Calculated properties

hexagonal ScPdGa (112̄0) surface in P6̄m2, 8.7 Å slab | r²SCAN+SOC (remark: doubtful: it includes the strain energy of another functional's geometry) | surface formation energy 1.6 J/m^2
hexagonal Sr₂NiCuP₂ in P6̄m2, neutral P-site vacancy (next to 3 Cu), 24 atoms per supercell, pure elements as reference | hybrid DFT (HSE06) (remark: doubtful: it includes the strain energy of another functional's geometry) | formation energy 3.0 eV
AuCoS2 in P2/c, neutral Au-on-S antisite, 32-atom cell, from the pure elements | hybrid DFT (HSE06) (remark: doubtful: it includes the strain energy of another functional's geometry) | formation energy 2.8 eV
orthorhombic Cs₂RuF₂I₃Br in Fmm2 | hybrid DFT (HSE06) | nearest-neighbor distance averaged over I atoms 2.712 angstrom
SrInP in Pnma, (100) surface, 3.7 Å film | DFT (r2SCAN) | average nearest-neighbor distance 2.587 angstrom | slab thickness d between the centres of the outermost atoms 1.665 angstrom | separation of the closest pair of atoms 2.429 angstrom
tetragonal BaAuZn₂Ga in I4mm, Ca incorporated on the Ba sublattice, 1 in every 5 substituted | hybrid DFT (HSE06) | substitution energy E_sub 0.1 eV
cubic Ni₈N in Fm3̄m | hybrid DFT (HSE06) (remark: doubtful: it includes the strain energy of another functional's geometry) | E_f 0.1 eV atom⁻¹
orthorhombic Ca₃Al₂Si₂ (010) surface in Immm, 11.1 Å slab | DFT (PBEsol) | surface formation energy 1.0 J/m^2
monoclinic Ni₅Ge (100) surface in C2/m, 3.7 Å slab | HISS (remark: doubtful: the run may have ended in a false, metastable or unconverged electronic or spin state) | net magnetization 0.7 μB per atom
orthorhombic HgZnS₂ in Pmn2₁ | DFT (PBEsol) | lowest optical phonon frequency at Γ (imaginary shown as negative) 25.61 1/cm
monoclinic Sc₈Se₆TeS₅ in P2/m | HSE06+D3 | E_mix (ref. Sc₄Se₃Te₃ and Sc₄Se₃S₃, both R3̄m) 18.19 meV/atom
rhombohedral Pd₂Sn₄Sb in R3̄m | SevenNet-0 (machine-learned potential) | VRH shear modulus G 12.41 GPa | Young's modulus (Voigt–Reuss–Hill average) 34.67 GPa | C11 71.98 GPa | C12 46.30 GPa | C13 48.70 GPa | C33 73.28 GPa